DFT results

Crystal & System & Theory & Remark & Gibbs energy barrier at 25 °C (largest rise from the reactants or any minimum reached first) [kJ/mol] & Log10 of the Eyring rate per bond in s⁻¹ (25 °C, 1 mol/L of etchant) \\
\hline
HF-induced splitting of YF$_{2}$(H$_{2}$O)-OY(OH)$_{2}$(H$_{2}$O) (Y$_{2}$O$_{3}$ model cluster) at its Y–O bond under aqueous conditions & 3 further explicit waters, etchant at 1 mol/L, a path on which the metal first binds the new group & ωB97M-V/C-PCM//B3LYP-D4 & this method missed its lab check; the metal has fewer neighbors than in many solids, so may react far more easily than its film; the metal may hold too few waters; ωB97M-V's barriers on metals are below measured ones; forms with a further bridge, which can be much lower, were left out & 79.8 & -1.2 \\